First-principles data

TmMn4Ge2 (P4_2/mnm, #136) / r2SCAN / energy of formation -0.44 eV/atom
ScBC5 (Pmc2_1, #26) / PBE / net moment 0.00 μB/atom
orthorhombic barium iodide / PBEsol's harmonic phonons / zero-point shift of the gap at a fixed lattice -159 meV / shift of the gap at 300 K at a fixed lattice -506 meV
PbHgCdO4 (Pmc2_1, #26) / r2SCAN / net moment 0.00 μB/atom
AcNpO4 (C2/c) / r2SCAN / bulk modulus 92 GPa
Na2LiAl(BO3)2 (P-3m1, #164) / HSE06 / calculated least direct gap 5.51 eV
MoNiP2 (P63/mmc) / r2SCAN / centre of the filled Mo d states -3.61 eV
Sr2MnP2 (Cmc2_1, #36) / r2SCAN / density 3.74 g/cm³ / energy above competing phases 34 meV/atom / cohesive energy 3.85 eV/atom
Li2AlCrO4 (P2/m, #10) / PBEsol+U+V / d share of the valence-band top by PBEsol+U+V 17 % / mean U by linear response 6.13 eV / mean V to the ligands by linear response 0.85 eV
MnReCl6 (P-31m, #162) / r2SCAN / magnetisation μ0M in r2SCAN 0.00 T
Be9BO9N (P3m1, #156) / diffusion Monte Carlo on cohesion (with LDA's fixed nodes, against r2SCAN) / correction by diffusion Monte Carlo to the cohesive energy -0.20 eV per atom
KPd2Br4Cl (Cc, #9) / HSE06 / calculated band gap 2.07 eV
VB3O6 (C2/c, #15) / r2SCAN+U / density 2.73 g/cm³ / energy above competing phases 50 meV/atom
BaGdAuSe3 (Cmcm, #63) / PBE / calculated band gap 0.94 eV
NiBe2 (Fd-3m, #227) / r2SCAN / shear modulus 119.5 GPa / Young's modulus 291 GPa
BiSnO2I (Cmcm, #63) / HSE06 / calculated band gap 1.99 eV
BaMo2O5(SeO3)2 (Cmc2_1, #36) / an optimally tuned hybrid (PBE-based, with a spin-orbit correction) / calculated excess of the least direct gap over the band gap, by the optimally tuned hybrid 0.04 eV
DySCl (P21/c) / PBE (remark: 4f levels left out) / calculated least direct gap 2.94 eV
Rb3Cd2As2F13 (C2/m, #12) / r2SCAN / calculated least direct gap 5.21 eV
K2As3 (Fmmm, #69) / r2SCAN+rVV10 / density 3.27 g/cm³ / energy above competing phases -21 meV/atom / cohesive energy 2.74 eV/atom
CoPdCl4 (P2/m) / r2SCAN+U / energy of formation -0.82 eV/atom
RbMn2Zn2As3 (P4mm, #99) / HSE06 / volume 23.6 Å³/atom
rubidium calcium hydride (Pm-3m, #221) / G0W0 from r2SCAN, before the exciton / calculated band gap by G0W0, before the exciton 6.22 eV
YAgSn (P6_3mc, #186) / PBE / volume 24.1 Å³/atom
GdSI (Pmmn, #59) / r2SCAN+rVV10 / energy of formation -2.03 eV/atom
lutetium oxychloride (P4/nmm, #129), compare: structure / LDA / calculated band gap in LDA 4.92 eV
RbICl2 (Pa-3) / r2SCAN / calculated band gap 2.79 eV
SrMnN2 (I-42d, #122) / r2SCAN / net moment 0.75 μB/atom
Zr3O4 (I-43d, #220) / PBE / volume 11.1 Å³/atom
MnVO3(SO4) (P2_1, #4) / r2SCAN+U+rVV10 (remark: the magnetic order is undecided) / net moment 0.40 μB/atom
ZnMnTi2O6 (R3, #146) / r2SCAN / calculated band gap 1.60 eV
NiMo2O7 (R-3) / r2SCAN+U (remark: the magnetic order is undecided) / largest atomic moment 1.71 μB / magnetisation 0.13 T / lead of parallel spins over the best other order -0.1 meV per magnetic atom